Calculated properties

| compound | symmetry | functional | result |
|---|---|---|---|
| monoclinic Sc8P4S3 | C2/m | r2SCAN | CIE L* 60; CIE 1976 a* coordinate -1; CIE b* -4; chroma (C*_ab) 5 |
| Y4Ru3 | I-43m | r2SCAN | CIE L* 76; CIE 1976 a* coordinate 3; CIE b* 6; chroma (C*_ab) 7 |
| cubic VWMoCr intermetallic | F-43m | r2SCAN | D(E_F) with spin-orbit interaction 0.63 per eV per atom |
| cubic SrCaPdAg intermetallic | F-43m | r2SCAN | occupation n_4d per Pd atom 9.7; E_F-referenced center of mass of the occupied Pd 4d partial DOS -2.66 eV; occupation n_4d per Ag atom 9.9; E_F-referenced center of mass of the occupied Ag 4d partial DOS -5.20 eV |
| CaCu5-type Ni5Yb | - | r2SCAN | average atomic basin volume of ytterbium from Bader analysis 14.3 Å^3; average atomic basin volume of nickel from Bader analysis 12.9 Å^3 |
| tetragonal Th2Al intermetallic | I4/mcm | r2SCAN | magnitude of the Al quadrupole coupling constant 4.39 MHz; highest pure quadrupole resonance frequency of aluminum 1.32 MHz |
| tetragonal YPt2Ga2 intermetallic | P4/nmm | r2SCAN | shear modulus 27.0 GPa; Young modulus 76.3 GPa; Poisson's ratio 0.41; mass per unit volume 11.3 g/cc; bulk modulus B 144 GPa; universal anisotropy index A^U 5.8 |
| tetragonal tantalum iron phosphide Ta5Fe4P4 | I4/m | r2SCAN | relative change in magnetic moment per unit volumetric strain, (dM/M)/(dV/V) 2.15; bulk modulus B 206 GPa |
| orthorhombic Ti7MnSr6Ba2O24 | Cmm2 | HSE06 | largest magnitude of the magnetisation integrated over one Mn-centred atomic sphere 2.62 μB |
| hexagonal MnRhSn intermetallic | P6_3/mmc | r2SCAN | magnetization M 1.37 Bohr magnetons per atom |
| ScRhAuZn | F-43m | r2SCAN | plasma frequency 6.52 eV; Fermi-surface rms average of v_F 6.94 ×10⁵ m/s; product of electrical resistivity ρ and carrier mean free path λ 8.23 ×10⁻¹⁶ Ω m² |
| tetragonal Zr2AuZn intermetallic | P4/mmm | r2SCAN | plasma frequency 4.96 eV; Fermi-surface rms average of v_F 4.53 ×10⁵ m/s; product of electrical resistivity ρ and carrier mean free path λ 10.1 ×10⁻¹⁶ Ω m²; smallest principal plasma frequency 4.55 eV; maximum Drude plasma frequency 5.16 eV; ρ_0λ along the best axis 9.19 ×10⁻¹⁶ Ω m² |
| rhombohedral Mg3Pd4Cu intermetallic | R-3m | r2SCAN | bulk resistivity times mean free path along the axis where the product is largest 11.4 ×10⁻¹⁶ Ω m² |
| tetragonal ordered W0.2Mo0.8 | I4/m | r2SCAN | interband imaginary permittivity ε″ at 3 eV 25; interband imaginary permittivity ε″ at 5 eV 25 |
| Y3Ni | Pnma | r2SCAN | average Bader charge of Y 0.87 e; average Bader charge of Ni -2.61 e |
| hexagonal Ca3PdIn3Sn2 intermetallic | P-62m | r2SCAN | magnitude of the Pd quadrupole coupling constant 36.1 MHz; highest pure quadrupole resonance frequency of palladium 10.8 MHz; electric field gradient V_zz at In -9.17 ×10²¹ V/m²; In quadrupolar asymmetry parameter η_Q 0.13; magnitude of the In quadrupole coupling constant 171 MHz; highest pure quadrupole resonance frequency of indium 28.5 MHz |
| trigonal sodium calcium thulium fluoride NaCaTmF6 | P3 | r2SCAN shifted to the HSE06 gap | RI (long-wavelength limit) 1.49; high-frequency dielectric constant 2.23; real refractive index (589 nm) 1.50; birefringence Δn at long wavelengths 0.010; birefringence value (Δn) at λ = 589 nm 0.010; Abbe no. 110 |
| orthorhombic rhodium boride Rh3B | Cmcm | r2SCAN | J_s 0.30 T; spin polarization ratio at the Fermi level 4 % |
| NaC2O3N2H3 | P21/m | r2SCAN | C46 0.8 GPa |
| rhombohedral calcium lead neptunium oxide Ca2PbNpO6 | R3 | r2SCAN+U | occupation n_5f per Np atom 3.5; Np 5f-band center vs. VBM (occupied states) -1.75 eV; occupation n_2p per O atom 4.9; O 2p-band center vs. VBM (occupied states) -2.40 eV |
| tetragonal lanthanum palladium zinc phosphide La2Pd4ZnP3 | P-4m2 | r2SCAN | magnitude of the Zn quadrupole coupling constant 1.00 MHz; highest pure quadrupole resonance frequency of zinc 0.300 MHz |
| tetragonal SrNi4Zn8 intermetallic | I4/mmm | r2SCAN | incompressibility 107 GPa |
| hexagonal InTi4SbN2 | P-6m2 | r2SCAN | volume-specific absorption cross-section σ_abs/V of a small sphere in H₂O (400–700 nm) 17 μm²/μm³; volume-specific absorption cross-section σ_abs/V of a small sphere in H₂O (700–1350 nm) 4.8 μm²/μm³ |
| orthorhombic AgAl5 intermetallic | Pmmm | r2SCAN | plasma frequency 9.49 eV; Fermi-surface rms average of v_F 12.6 ×10⁵ m/s; product of electrical resistivity ρ and carrier mean free path λ 7.30 ×10⁻¹⁶ Ω m²; smallest principal plasma frequency 8.63 eV; maximum Drude plasma frequency 10.44 eV; ρ_0λ along the best axis 6.18 ×10⁻¹⁶ Ω m² |